Crystal & Symmetry & Method & ΔE_f [eV atom⁻¹] \\
\hline
orthorhombic potassium titanium chloride K2TiCl4 & Pbam & r2SCAN+U & -2.08 \\